DFT results

SiBr3CH3 adsorbed on Si/Ti-terminated C54-TiSi2(131) (axes a < b < c) was studied in rev-vdW-DF2, where its shortest Br–Ti bond length between adsorbate and surface equals 2.75 Å, its carbon–hydrogen bond length in the adsorbate equals 1.10 Å, its carbon–silicon bond length in the adsorbate equals 1.85 Å and its maximum Si–Br bond distance in the adsorbate equals 2.30 Å.
the gas-phase dissociative ionization e⁻ + SiF4(PMe3) → SiF4⁺ + PMe3 + 2 e⁻ was studied in r²SCAN-D4//ωB97X-D3(BJ) (remark: not checked against measurements), where its 0 K thermochemical threshold energy equals 15.01 eV.
Within DFT-PBEsol, the band of the O-H stretch of hydrogen-bonded OH bonded to Si (the lower in wavenumber of 2 such; one mode per cell) at the reacting site before the step O-H* + O-SiCl3* → (O)2SiCl2* + HCl (earlier: SiCl4 binds at O-H and loses Cl as HCl) on a-SiO2 surface at a coverage of 4.1 OH/nm² (in-plane cell area of 1.5 nm²) (remark: not checked against measurements; one small patch, and a learned potential made the glass) is found to have an infrared intensity I⊥ (per cell, field perpendicular to the surface plane) of 0.2 km/mol.
a Pca2_1 HfO2 (001) slab in vacuum (6 cation layers) (polar direction [001], H2O taken up on top and bottom (3 each per 26 Å² cell), faces identified by the polarization of the freshly cut slab) was studied in PBEsol on r²SCAN+rVV10 geometries (remark: not checked against measurements), where its ΔE_bulk of the parent phase relative to the m-phase (P21/c) equals 60.0 meV per cation.
Within PBE0-D3(BJ)//ωB97X-D3(BJ), dissociative electron capture by gaseous MoCl4(NH2) to give MoCl3(NH2) + Cl⁻ (remark: not checked against measurements) is found to have a 0 K thermochemical threshold energy of -1.02 eV.
the reaction CH3CHCH* → CH3CCH* + H* on Sc/Si-terminated ScSi(010) (axes c < a < b) was studied in harmonic transition-state theory on rev-vdW-DF2 (remark: this method missed its lab check on barriers; the program warned about an electronic state), where its log10(kf/s⁻¹) at 200 °C equals 2.6, its log10(kf/s⁻¹) at 300 °C equals 4.5, its log10(kf/s⁻¹) at 400 °C equals 5.8 and its log10 of the reverse rate constant in s⁻¹ at 300 °C, per site at unit coverages equals 6.3.
Tricarbonyl(trimethylenemethane)ruthenium adsorbed on a full inhibitor layer of benzenethiol (bound by PhSH + NH2* → C6H5S* + NH3; 3.4 per nm²) on a-Si3N4 with 4.3 NH2/nm² and 4.3 NH/nm² (surface cell area 1.16 nm², p = 10 Pa) was studied in transition-state theory on HSE06-D3(BJ)//r²SCAN+rVV10 (remark: not checked against measurements; one patch of a glass that a learned potential made; the slab has a lower form; with estimated vibrations), where its log₁₀ of the equilibrium fractional surface coverage of the undissociated molecule at 250 °C, reactions excluded equals -9.5.
the reaction Rh(cod)(Cp)* → Rh(cyclo[CCHCHCHCH])(cod)* + H* on Rh(111) precovered with 3.8 NH per nm² (1.57 nm² cell, cod: 1,5-cyclooctadiene) was studied in optB88-vdW//rev-vdW-DF2 (remark: the same calculation in rev-vdW-DF2 missed its lab check on clean surfaces' barriers; it binds differently on the clean surface), where its ΔEa,app (covered − clean), with gas-phase reference states equals 0.20 eV.
OH⁻-mediated Si–N bond scission in the SiCN model cluster Si(CH3)2(NH2)-NHSiH3 in water (3 added explicit waters, c(etchant) = 1 mol/L, along the associative path) was studied in PBE0-D3(BJ)/SMD//B3LYP-D4 (remark: this method missed its lab check), where its relative Gibbs energy of the pre-reactive complex (25 °C, separated reactants as zero) equals 29.5 kJ mol⁻¹, its ΔG of TS1 for Si-O bond formation at 25 °C with respect to the separate reactants equals 75.9 kJ mol⁻¹, its Gibbs free energy of the intermediate (adduct) relative to the separated reactants at 25 °C equals 71.1 kJ mol⁻¹, its G(TS2) − G(separated reactants) for Si–N bond breaking with H transfer at 25 °C equals 84.2 kJ mol⁻¹ and its product-complex free energy at 25 °C, referenced to the free reactants equals -12.8 kJ mol⁻¹.
Within optB88-vdW//rev-vdW-DF2, chd adsorbed on Ru(0001) precovered with 1.9 C6H6 per nm² (1.59 nm² cell, chd: 1,3-cyclohexadiene) (remark: the same calculation in rev-vdW-DF2 missed its lab check on clean surfaces) is found to have an E_ads (negative if bound) of -1.66 eV.
Within DFT-r2SCAN, Pt on Rh's site at the antiphase boundary on (110) in RhAl [Pm-3m] (with a shift of 1/2[1-11], after sliding sideways from the ideal structure) is found to have a Bader charge on Pt at the site closest to the fault plane of -2.36 e, a nearest-neighbour distance of Pt at the site closest to the fault plane of 2.567 Å, a QTAIM charge of Pt at a site remote from the fault of -2.41 e, a dNN(Pt) far from the fault of 2.616 Å and a relaxation volume far from the fault of 2.2 Å³.
HfCl4 on AlN(0001) with 75% of top Al sites capped by OH and 25% by H2O (coverage 1.00 per nm², reacted: split into HfCl3 (on O) and Cl (unbound), 1 Hf-Cl bond opened) was studied in r²SCAN+rVV10 (remark: not checked against measurements; the slab has an unscreened polarization field; the surface is metastable, as it has a lower form; other products may be lower), where its reactive adsorption energy relative to the gas-phase molecule (negative = exothermic) equals -2.51 eV.
An O atom (bonded to 2 In and 1 Ga; 3.28 Å from the defect) at an O vacancy holding one H (charge -1; as H on metal; the missing O was bonded to 3 In; nearest metals In at 1.9 Å, In at 1.9 Å, In at 2.0 Å, Zn at 2.9 Å and Ga at 3.5 Å) in amorphous InGaZnO4 quenched at 3 K/ps was studied in DFT-r2SCAN (remark: not checked against measurements; a learned potential made the glass; metals trap two of the electrons, and in HSE06 such forms are almost never as stable as charge +1; includes a lasting rearrangement of the glass; without the cell's charged background, about 0.2 eV higher per unit of positive charge; with the core hole its sign may differ), where its initial-state chemical shift of the O 1s binding energy from its mean in the defect-free film equals -0.15 eV and its initial-state O 1s core-level shift (CLS) from the same atom's binding energy in the pristine structure equals -0.05 eV.
Within ωB97M-V//ωB97X-D3(BJ), the gas-phase ion-pair formation e⁻ + InH2(OSiMe3) → InH2⁺ + OSiMe3⁻ + e⁻ (remark: not checked against measurements) is found to have a 0 K thermochemical threshold energy of 7.88 eV.
An arsenic substitutional on gallium (AsGa) in GaN (gallium(III) nitride) (charge +1, spin 1/2, about C3v symmetry, nucleus: As with 4 N at 1.91 to 2.16 Å, part of the defect, 2.16 Å from the atom with the most spin) was studied in DFT-HSE06 (remark: this charge is never the stable one; the isotropic part lacks core polarization; in a test radical the isotropic part was over 25% off the all-electron value), where its ⁷⁵As isotropic hyperfine coupling constant a_iso equals 4373 MHz and its ⁷⁵As anisotropic HFCC (A∥ − A_iso)/2 equals 18.0 MHz.
An O atom (bonded to 2 In and 1 Ga; 3.12 Å from the defect) at interstitial H (charge -1; as a hydroxyl; nearest metals Zn at 2.5 Å, Ga at 2.8 Å, In at 2.8 Å, In at 3.0 Å and In at 3.0 Å) in amorphous 2:1:1 indium-gallium-zinc oxide was studied in DFT-r2SCAN (remark: such values missed their lab check; a learned potential made the glass; it may ionize in a larger cell; metals trap two of the electrons, and in HSE06 such forms are almost never as stable as charge +1), where its ¹⁷O quadrupolar coupling constant C_Q equals 5.09 MHz and its quadrupole asymmetry parameter η equals 0.56.
Within DFT-HSE06, a copper substitutional on silicon (CuSi) in sinoite (disilicon dinitride oxide) (charge +1, spin 2, about C1 symmetry, nucleus: Cu with 1 O at 1.78 Å and 3 N at 1.85 to 1.97 Å, part of the defect and with the most spin) (remark: transition-metal guests' couplings missed their lab check; much of the isotropic part may be the PAW potential's error; the orbital term is left out, and may be large) is found to have a ⁶³Cu principal hyperfine coupling constant (smallest in magnitude) of -48.1 MHz, a ⁶³Cu hyperfine A-tensor eigenvalue with the second-largest absolute value of -124 MHz, a largest-magnitude principal ⁶³Cu HFCC of -218 MHz and a ⁶³Cu Fermi contact term due to core polarisation of -64.4 MHz.
Within CCSD(T)//ωB97X-D3(BJ), the gas-phase dissociative ionization e⁻ + ReOBr → ReBr⁺ + O + 2 e⁻ (remark: not checked against measurements; some of this molecule's thresholds have a large triples correction; includes a large, rough spin-orbit shift) is found to have a 0 K thermochemical threshold energy of 14.35 eV.
Within DFT-HSE06, a gallium monovacancy (VGa) in GaP (gallium(III) phosphide) (charge 0, spin 3/2, about Td symmetry, nucleus: Ga with 4 P at 2.36 to 2.37 Å, 5.98 Å from the atom with the most spin, mean of 12 alike) is found to have a N↑ − N↓ in the atom's Voronoi cell of 0.006 electrons, a PAW-sphere p spin population of the atom of 0.005 electrons and an atomic d spin population ρd (PAW sphere) of 0.002 electrons.
Within DFT-PBEsol, a rutile TiO2 supercell (8 formula units) containing 1 oxygen vacancy and 2 Al substituting for Ti ((110) film with 50% of its lattice mismatch to IrO2 taken up as strain, most stable arrangement identified, monoclinic Cm, axes as in ideal rutile, taking a ≤ b) (remark: the same calculation in r2SCAN+rVV10 missed its lab check; the cell is polar, so this may be a frozen ferroelectric's response; r2SCAN+rVV10 missed a lab check of how strain shifts anatase's soft mode; undoped rutile TiO2 comes out much too soft) is found to have a polar soft-mode frequency ωSM along a of 254 1/cm, a soft phonon frequency for polarization along b of 254 1/cm, an ω_soft (E ∥ c) of 125 1/cm, a Δε_soft/ε_ion along a of 0.22, a soft-mode share of the b-axis lattice permittivity of 0.22 and a soft-mode dielectric strength normalised to the sum over all polar phonons (E ∥ c) of 0.66.
Magnesium on an aluminum site at an antiphase domain boundary lying on (112) in cubic NiAl (nickel monoaluminide) [#221] (displacement vector 1/2[11-1]) was studied in RPBE on r²SCAN geometries (remark: not checked against measurements), where its ΔE_seg (site adjacent to the fault plane, nearest position, negative = segregation favored) equals -0.137 eV.
Within DFT-r2SCAN, an In atom (with a share of the trapped electrons; neighbours O at 2.10, 2.14, 2.25 and 2.41 Å; nearest metal Ga at 2.60 Å; 4.86 Å from the defect) at interstitial H (charge -1; as a hydroxyl; nearest metals Ga at 2.5 Å, In at 2.5 Å, Ga at 2.6 Å, Ga at 3.0 Å and Ga at 3.0 Å) in amorphous In-Ga-Zn oxide (In:Ga:Zn = 2:3:1) (remark: such values missed their lab check, which had only other elements; a learned potential made the glass; it may ionize in a larger cell; metals trap two of the electrons, and in HSE06 such forms are almost never as stable as charge +1) is found to have a ¹¹⁵In quadrupolar coupling constant C_Q of -319 MHz and a quadrupole asymmetry parameter η of 0.08.
A substitutional titanium atom (TiGe) in Ge (germanium) (each chemical potential set to the energy per atom of the pure element) was studied in r²SCAN with HSE06 band edges (remark: an unsure finite-size correction; not checked against measurements), where its energy of defect formation with the Fermi level at the gap centre equals 1.40 eV and its favored charge state for the Fermi level at the gap center equals 0.00 e.
Within transition-state theory on PBE0-D3(BJ), the gas-phase reaction GeF4 + NH3 → GeF3(NH2) + HF (remark: not checked against measurements; the barrier from the reactants' complex may be much higher) is found to have a decadic logarithm of the rate per molecule (s⁻¹) at T = 200 °C with 100 Pa of the co-reactant of -0.5, a decadic logarithm of the rate per molecule (s⁻¹) at T = 300 °C with 100 Pa of the co-reactant of 0.1 and a decadic logarithm of the rate per molecule (s⁻¹) at T = 400 °C with 100 Pa of the co-reactant of 0.6.
A zirconium substitutional on nickel (ZrNi) in cubic NiSi2 (nickel disilicide) [#225] was studied in DFT-PBEsol (remark: not checked against measurements), where its V_rel equals 19.2 Å³, its slope of the defect formation energy versus biaxial strain in the (001) plane (tensile positive) equals -110 meV/% and its strain derivative of the defect formation energy under uniaxial tension along [100] equals -32 meV/%.
the monoclinic P21/c phase of ZrO2 with 6.25 cat.% Al, a compensating O-vacancy site fraction of 1.56% and an uncompensated one of 1.56% (relaxed lattice parameters and positions (zero stress), one Zr30Al2O62 SQS, no configurational averaging) was studied in DFT-PBEsol (remark: not checked against measurements), where its one third of the trace of the static dielectric tensor at fixed strain equals 19.9, its tr(ε∞)/3 equals 5.46, its smallest principal static relative permittivity, strain-clamped equals 16.5, its intermediate principal static κ at fixed strain equals 20.5 and its highest principal component of the static clamped-strain permittivity equals 22.7.
Within r²SCAN+rVV10//rev-vdW-DF2, the reaction Si2H6* → SiH3SiH2* + H* on Si-terminated CoSi2(111) precovered with 5.4 SiCl per nm² (1.12 nm² cell) (remark: not checked against measurements) is found to have a ΔE of reaction with adsorbates at infinite separation of -1.00 eV.
Within DFT-PBEsol, the band of the antisymmetric Si-Cl stretch of Cl bonded to Si (one mode per cell) at the reacting site after the step SiH2Cl2(g) → SiHCl2* + H* (at two neighbouring top atoms (bare Si and bare Si)) on otherwise H-covered Si(111) (1.2 nm² cell) (remark: not checked against measurements; the product may have lower forms) is found to have an infrared intensity I⊥ (per cell, field perpendicular to the surface plane) of 0.0 km/mol.
Within r²SCAN+rVV10, wurtzite GaN containing 33.3 at.% gadolinium relative to total cations ((0001) film, biaxial strain ε = +3%, one quasi-random cation arrangement in a Ga32Gd16N48 cell) is found to have an effective coordination number (ECN) of Ga of 3.9, an average bond length lav of Ga of 1.996 Å, an effective coordination number (ECN) of Gd of 4.2, an average bond length lav of Gd of 2.294 Å, an effective coordination number (ECN) of N of 3.5 and an average bond length lav of N of 2.048 Å.
the aqueous half-reaction [RuOF4(H2O)] + 2 H⁺ + 2 e⁻ ⇌ [RuF4(H2O)2] was studied in LC-ωPBE-D3(BJ)/SMD//B3LYP-D4 with no outer waters (remark: the same calculation in ωB97M-V/SMD missed its lab check; the method's mean absolute error on like measurements is 0.44 V), where its standard redox potential (vs. SHE) equals 2.02 V.
the aqueous oxidation of the Si-H bond of Si(GeH3)(SiH3)(OH)-H (a cluster model of SiGe) by H2O2 (3 further explicit waters, etchant at 1 mol/L, multistep oxidation) was studied in LC-ωPBE-D3(BJ)/SMD//B3LYP-D4 (remark: this method missed its lab check), where its relative Gibbs energy of the pre-reactive complex (25 °C, separated reactants as zero) equals 23.3 kJ mol⁻¹, its Gibbs free energy of the intermediate (adduct) relative to the separated reactants at 25 °C equals 81.2 kJ mol⁻¹, its Gibbs free energy of TS2 (H–O formation, Si–H and O–O cleavage, H transfer) relative to the separated reactants at 25 °C equals 145.1 kJ mol⁻¹ and its product-complex free energy at 25 °C, referenced to the free reactants equals -421.5 kJ mol⁻¹.
Within r²SCAN+rVV10, an otherwise bare amorphous Al2O3 slab carrying 7.2 adsorbed HCl per nm² (surface area of 1.11 nm² per cell) (remark: a rebuilt layer, which a real surface needn't reach; one patch of a glass that a learned potential made) is found to have an avg. Bader partial charge prior to modification, surface Al binding 1 added Cl of 2.59 e, a mean QTAIM (Bader) atomic charge of surface Al in the modified surface, 1 added Cl attached of 2.58 e, an average backbond length to O before the modification for surface Al bound to 1 of the added Cl (intact backbonds only) of 1.815 Å and a mean interatomic distance along intact Al–O back bonds in the modified surface, for surface Al binding 1 added Cl of 1.858 Å.